Ru (0001), bare, reaction Ru(tmm)(CO)3 → Ru(tmm)(CO)2* + CO* (Ru(tmm)(CO)3 = tricarbonyl(trimethylenemethane)ruthenium) at a full inhibitor layer of N,N-dimethylaniline (bound by PhNMe2 → C8H10N* + ½ H2; 1.9 per nm²), in-plane cell area 1.57 nm² by r2SCAN+rVV10 (remark: not checked against measurements; the inhibitors move aside, over an unknown barrier; the top may be a constrained point on the way into the layer) -> E<sub>TS</sub> relative to the separated reactants 0.61 eV, ΔE<sub>TS</sub> = E<sub>TS</sub>(with inhibitor) − E<sub>TS</sub>(without inhibitor), best site on each surface 4.55 eV
amorphous Al<sub>2</sub>O<sub>3</sub> surface with an OH density of 7.2 nm⁻², reaction O-[C2H6ClSi]* + MoO2Cl2 → O-MoO2Cl* + [C2H6ClSi]Cl at a full inhibitor layer of dichlorodimethylsilane (bound by SiMe2Cl2 + H* → SiC2H6Cl* + HCl; 3.6 per nm²), in-plane cell area 1.11 nm² by rev-vdW-DF2//r2SCAN+rVV10 (remark: not checked against measurements; one patch of a glass that a learned potential made; the slab has a lower form) -> E<sub>TS</sub> relative to the separated reactants 1.73 eV, surface reaction barrier starting from the adsorbed state 2.11 eV, reaction energy from the separated reactants to the adsorbed products 1.20 eV, overall energy change of reaction from isolated reactants to isolated products 0.04 eV
amorphous SiO<sub>2</sub> surface with an OH density of 4.1 nm⁻², reaction O-H* + RuO4 → O-RuO3(OH)* at a full inhibitor layer of CF3COOH (bound by CF3COOH + OH* → C2O2F3* + H2O; 3.4 per nm²), in-plane cell area 1.45 nm² by HSE06-D3(BJ)//r2SCAN+rVV10 (remark: not checked against measurements; one patch of a glass that a learned potential made; the slab has a lower form) -> E<sub>TS</sub> relative to the separated reactants 1.71 eV, surface reaction barrier starting from the adsorbed state 2.10 eV, ΔE<sub>TS</sub> = E<sub>TS</sub>(with inhibitor) − E<sub>TS</sub>(without inhibitor), best site on each surface 0.90 eV, reaction energy from the separated reactants to the adsorbed products 1.63 eV
W (110), bare, reaction Mo(CO)6 → Mo(CO)6* (between the inhibitors) at a full inhibitor layer of isopropanol (bound by iPrOH → C3H7O* + ½ H2; 4.0 per nm²), less one molecule per cell,, in-plane cell area 1.48 nm² by optB88-vdW//r2SCAN+rVV10 (remark: not checked against measurements; the inhibitors move aside, over an unknown barrier; the top may be a constrained point on the way into the layer) -> E<sub>TS</sub> relative to the separated reactants 0.44 eV, surface reaction barrier starting from the adsorbed state 0.96 eV
a-Si<sub>3</sub>N<sub>4</sub> with an areal density of 4.3 per nm² for NH<sub>2</sub> and 4.3 per nm² for NH, reaction [C2H3O2]* + Ru(EtCp)2 → EtCp* + [C2H3O2]Ru(EtCp) (Ru(EtCp)2 = bis(ethylcyclopentadienyl)ruthenium) at a full inhibitor layer of acetic acid (bound by AcOH + NH2* → C2H3O2* + NH3; 4.3 per nm²), in-plane cell area 1.16 nm² by rev-vdW-DF2//r2SCAN+rVV10 (remark: not checked against measurements; from a constrained structure, not a true saddle; its edge-sharing tetrahedra may be unusually reactive; one patch of a glass that a learned potential made; the slab has a lower form) -> E<sub>TS</sub> relative to the separated reactants 5.24 eV, surface reaction barrier starting from the adsorbed state 5.92 eV
Mo (110), bare, reaction Ru(EtCp)2 → C14H17Ru* + H* (by C-H scission; Ru(EtCp)2 = bis(ethylcyclopentadienyl)ruthenium) at a full inhibitor layer of acetic acid (bound by AcOH → C2H3O* + O* + ½ H2; 3.9 per nm²), less one molecule per cell,, in-plane cell area 1.54 nm² by rev-vdW-DF2//r2SCAN+rVV10 (remark: not checked against measurements) -> E<sub>TS</sub> relative to the separated reactants 0.03 eV, surface reaction barrier starting from the adsorbed state 1.07 eV, ΔE<sub>TS</sub> = E<sub>TS</sub>(with inhibitor) − E<sub>TS</sub>(without inhibitor), best site on each surface 2.73 eV, reaction energy from the separated reactants to the adsorbed products -0.16 eV
amorphous HfO<sub>2</sub> surface with an OH density of 6.7 nm⁻², reaction O-H* + HfCp(OMe)3 → O-Hf(C5H5)(OMe)2* + MeOH (HfCp(OMe)3 = (cyclopentadienyl)trimethoxohafnium) at a full inhibitor layer of bis(dimethylamino)dimethylsilane (bound by SiMe2(NMe2)2 + H* → SiC4H12N* + C2H7N; 1.7 per nm²), in-plane cell area 1.19 nm² by r2SCAN+rVV10 (remark: not checked against measurements; includes a rearrangement of the surface; one patch of a glass that a learned potential made; the top may be a constrained point on the way into the layer) -> E<sub>TS</sub> relative to the separated reactants -0.06 eV, ΔE<sub>TS</sub> = E<sub>TS</sub>(with inhibitor) − E<sub>TS</sub>(without inhibitor), best site on each surface 1.94 eV
TiN(100) surface, no adsorbates or surface termination groups, reaction Hf(NEtMe)4 → Hf(NEtMe)3* + NEtMe* (dissociative adsorption), in-plane supercell area 1.16 nm² by RPBE//r2SCAN+rVV10 (remark: r2SCAN+rVV10 missed its lab check on barriers; crowded by its periodic images) -> E<sub>TS</sub> relative to separated reactants 2.39 eV, reverse barrier 0.87 eV
Cu (111), bare, reaction [C3H7Cl2Si]* + HfCp(NMe2)3 → NMe2* + [C3H7Cl2Si]Hf(C5H5)(NMe2)2* (HfCp(NMe2)3 = (cyclopentadienyl)tris(dimethylamido)hafnium) at a full inhibitor layer of trichloro(propyl)silane (bound by Si(nPr)Cl3 → SiC3H7Cl2* + Cl*; 2.0 per nm²), in-plane cell area 1.48 nm² by optB88-vdW//r2SCAN+rVV10 (remark: not checked against measurements; an unconfirmed saddle) -> E<sub>TS</sub> relative to the separated reactants 0.49 eV, surface reaction barrier starting from the adsorbed state 1.54 eV